Simulation summary

Compound  Case  Functional  Remark  Result
Hf0.5Zr0.5O2 with the tetragonal P42/nmc structure  in-plane lattice fixed to the polar phase's (111) plane at -2% biaxial strain, most stable orientation of this phase, one Hf16Zr16O64 special quasirandom structure  r²SCAN+rVV10  the tetragonal cell is distorted, and is tetragonal only on average  effective CN of Hf 6.3; average length of bonds to Hf 2.122 Å; effective CN of Zr 6.3; average length of bonds to Zr 2.134 Å; effective CN of O 3.2; average length of bonds to O 2.130 Å
noncentrosymmetric orthorhombic Pca2₁ polymorph of HfO2  (101) layer biaxially strained by -2%  r²SCAN+rVV10  -  effective CN of Hf 6.8; average length of bonds to Hf 2.117 Å; effective CN of O 3.4; average length of bonds to O 2.116 Å